First-principles data

* Heusler LiNi2Ge in Fm-3m: DFT-r2SCAN mean atomic volume 11.1 Å3/atom
* Ba2Os2Cu4P5 in I4/mmm: DFT-PBEsol mean atomic volume 17.8 Å3/atom
* ordered TaTe1.5S0.5 in P-3m1, #164: r²SCAN+rVV10 mean atomic volume 25.6 Å3/atom
* GdSeI in Pmmn: r²SCAN+rVV10 mean atomic volume 35.9 Å3/atom
* CsOs2As2 in I4/mmm, #139: DFT-r2SCAN mean atomic volume 24.1 Å3/atom
* Lu5W2N5 in I4/mmm, #139: DFT-r2SCAN mean atomic volume 13.8 Å3/atom
* Cd2ZnBeSe4 in I-4, #82: DFT-r2SCAN mean atomic volume 23.8 Å3/atom
* ZrTiWN4 in P2/m, #10: DFT-r2SCAN mean atomic volume 11.6 Å3/atom
* Ti7MoN8 in R-3m, #166: DFT-r2SCAN mean atomic volume 9.5 Å3/atom
* Li2Ba4OF8 in P4/mmm, #123: DFT-r2SCAN mean atomic volume 16.7 Å3/atom
* HfAl2Ge in I4/mmm: DFT-PBEsol mean atomic volume 16.7 Å3/atom
* TcGa31Sn8Sb16Te7I in Cm, #8: r²SCAN+rVV10 mean atomic volume 29.0 Å3/atom
* PdMo2O8 in Pnnm, #58: DFT-HSE06 mean atomic volume 16.0 Å3/atom
* Ti9W9Re8Tc6 in Fm-3m: DFT-PBEsol mean atomic volume 14.9 Å3/atom
* Ba4Be3SiO6N2 in C2, #5: r²SCAN+rVV10 mean atomic volume 13.5 Å3/atom
* CsSc2W6Si6N18 in C2/m: DFT-r2SCAN mean atomic volume 12.5 Å3/atom
* ZnMnO2 in Pna21, #33: DFT-r2SCAN mean atomic volume 12.4 Å3/atom
* Al32Sn15Te16Se in P-4, #81: HSEsol mean atomic volume 29.4 Å3/atom
* BaIrZn3 in Imma: DFT-r2SCAN mean atomic volume 22.5 Å3/atom
* NiHf11O24 in P2: DFT-r2SCAN mean atomic volume 11.9 Å3/atom
* Ca3Cd2O5 in Immm: r²SCAN+rVV10 mean atomic volume 13.3 Å3/atom
* Ca3Mg3In3Si3SbAs2 in P31m, #157: r²SCANh mean atomic volume 24.6 Å3/atom
* SrSnF6 in R-3, #148: DFT-r2SCAN mean atomic volume 19.9 Å3/atom
* Fe2CoSn in Cmcm, #63: DFT-r2SCAN mean atomic volume 14.1 Å3/atom